Computed values

In2HfBr2I4 (space group C2/m) by DFT (r2SCAN) => volume per atom 38 Å³/atom
MgZnS2 (space group Pmc21), -3.6% uniaxial strain along [010], other dimensions held by TASK => me* 0.30 m₀
ordered Ba0.5Sr0.5O (space group P-3m1) by HSE06+BSE => refractive index at 589 nm including excitonic effects 2.168
C8H8N4O2 (space group P21/c) by HSE06+D3 => theoretical Eg (direct) 5.688 eV
Na5HCl4 (space group I4/mmm) by DFT-PBEsol => lowest zone-centre optic mode frequency (negative when imaginary) -60.59 cm^-1, orientationally averaged electronic relative permittivity εr,∞ 2.660, isotropically averaged refractive index n(λ → ∞) 1.631, Δn (ne − no) -0.010
BeZn2Se2Te (space group P3m1) by SCAN0 => theoretical Eg (direct) 3.335 eV
K2LiAg3V2O8 (space group P-4), -2% biaxial strain in the (001) plane by hybrid DFT (HSE06) => theoretical Eg (direct) 3.324 eV
Y2CuAgSe4 (space group Pm), +2.4% biaxial strain in the (001) plane, other dimensions held by DFT-PBEsol => theoretical Eg (direct) 1.191 eV
K2BaIrO5 (space group Immm), +1% biaxial strain in the (001) plane by MACE-MPA-0 (machine-learned potential) => energy relative to the unstrained structure 1.598 meV per atom, average in-plane stress (tensile positive) 1.494 GPa
Sr2ZnH6 (space group I4/mmm) by HSE06+BSE => refractive index at 589 nm including excitonic effects 2.762
Sr2Ge3Se8 (space group C2/m) by DFT (LDA) (remark: doubtful: it includes the strain energy of another functional's geometry) => heat of formation -0.7 eV atom⁻¹
Co2Pd2Ni3 (space group C2/m) by PET-OMat-S (machine-learned potential) => K0 170 GPa
ordered Sn0.1Ge0.3Si0.6 (space group Imm2) by hybrid DFT (HSE06) => theoretical Eg (direct) 0.648 eV
Mg5TaO6 (space group C2/m) by PET-OMat-S (machine-learned potential) => lowest zone-centre optic mode frequency (negative when imaginary) 159.0 cm^-1
Ti2Co3Ir (space group R-3m) by DFT (r2SCAN) => D(E) averaged from about 0.2 eV below to about 0.2 eV above EF 1.323 states/eV per atom
PdCN2 (space group P63/mmc) by DFT (r2SCAN) => volume per atom 11 Å³/atom
ordered In0.2Sc0.8N (space group I4/m) by optB88-vdW => me* 0.55 m₀
WC-type WN, +4.5% shear strain between [0001] and [1-100] by WC => D(E) averaged from about 0.2 eV below to about 0.2 eV above EF 0.524 states/eV per atom, mean Fermi speed 6.759 10⁵ m/s
Sc4ZrAg (space group P4/mmm) by hybrid DFT (HSE06) (remark: without LO-TO splitting) => highest optical phonon frequency at Γ 193 cm^-1
AgCoRhF6 (space group P312) by PET-OMat-S (machine-learned potential) => K0 45 GPa
C6H11NO5 (space group P1), at 2 GPa by HSE06+D3 => theoretical Eg (direct) 6.692 eV
CuGaClBr3 (space group P1) by DFT-PBEsol => K0 8 GPa
Li5CuO2Te (space group P4/mmm) by DFT-PBEsol => me* 0.61 m₀
La2Ni4Sb2CN (space group C2/m), -0.75% uniaxial strain along [010] by hybrid DFT (HSE06) => volume per atom 16 Å³/atom
COTe (space group R3m), at 2 GPa by DFT (r2SCAN) => me* 0.87 m₀
Sc3Ni2Al (space group P4/mmm) by DFT-PBEsol => lowest zone-centre optic mode frequency (negative when imaginary) 107.1 cm^-1
LaB4C4 (space group P-6m2) by PBEsol+D3(BJ) => volume per atom 13 Å³/atom
Zr2SnSSe5 (space group Cm), +1.6% biaxial strain in the (001) plane, other dimensions held by PET-MAD-S 1.6+D3(BJ) (machine-learned potential) => energy relative to the unstrained structure 3.676 meV per atom, average in-plane stress (tensile positive) 1.508 GPa
pyrite-type PbO2, +1% uniaxial strain along [111] by GAM => energy relative to the unstrained structure 0.564 meV per atom, tension-positive uniaxial stress 1.526 GPa
TiCu5 (space group F-43m), +1% uniaxial strain along [110] by HISS => volume per atom 13 Å³/atom
CuCl2, 2D sheet, -2.4% uniaxial strain in its plane, at right angles to a shortest lattice vector by DFT (LDA) => net magnetic moment μ 0.0 Bohr magnetons per atom
HfTi4MoSi4 (space group P4/m), -1.2% uniaxial strain along [110] by DFT (r2SCAN) => lattice parameter c 3.431 Å, mass density 6.283 g/cm³, average nearest-neighbor distance ⟨dNN⟩ 2.499 Å, shortest bond length from Ti to its first coordination sphere 2.553 Å, d_max from Ti to its first coordination shell 2.696 Å, mean ε_trans 0.386 %